Computed values

AcCN$_2$F in P2$_1$/m, No. 11, B substitutional on C, 1 out of 6 by HSEsol -> computed width of the largest electronic gap close to E$_F$ 3.397 eV, computed energy separation between the highest filled and lowest empty states 1.107 eV, net spin magnetization integrated over the cell 1 μB, maximum local spin moment 0.408 μB
MgCu$_2$GeSe$_4$ in I$\bar{4}$2m, No. 121, neutral missing Cu atom, simulation box of 32 atoms by N12 -> computed width of the largest electronic gap close to E$_F$ 0.544 eV, computed energy separation between the highest filled and lowest empty states 0.000 eV
CaV$_2$O$_5$ in P2$_1$/m, No. 11, Cl substitutional on O (next to 3 V), 1 out of 20 by DD-RSH-CAM -> computed width of the largest electronic gap close to E$_F$ 3.031 eV, computed energy separation between the highest filled and lowest empty states 3.031 eV, net spin magnetization integrated over the cell 1 μB, maximum local spin moment 1.510 μB
CdZn$_3$Se$_2$Te$_2$ in Amm2, No. 38, Sb substitutional on Te (next to 2 Cd and 2 Zn), 1 out of 8 by HSEsol -> computed width of the largest electronic gap close to E$_F$ 0.360 eV, computed energy separation between the highest filled and lowest empty states 0.360 eV, net spin magnetization integrated over the cell 1 μB, maximum local spin moment 0.247 μB
ordered Ge$_{0.5625}$Si$_{0.4375}$ in Cm, No. 8 by r2SCAN -> computed width of the largest electronic gap close to E$_F$ 0.716 eV, computed energy separation between the highest filled and lowest empty states 0.716 eV
In$_3$GaAl$_4$N$_8$ in Cm, No. 8 by r2SCAN -> computed width of the largest electronic gap close to E$_F$ 1.523 eV, computed energy separation between the highest filled and lowest empty states 1.523 eV
ordered AlP$_{0.8}$Sb$_{0.2}$ in R3m, No. 160 by HLE16 -> computed width of the largest electronic gap close to E$_F$ 1.219 eV, computed energy separation between the highest filled and lowest empty states 1.219 eV
Pb$_3$O$_4$ (red lead) in P4$_2$/mbc, No. 135, Cr substitutional on Pb (6-fold site), 1 out of 12 by HSE06 (remark: doubtful) -> computed width of the largest electronic gap close to E$_F$ 1.578 eV [lab value: Pb3O4 (P42/mbc): band gap = 2.1 eV (n-type)]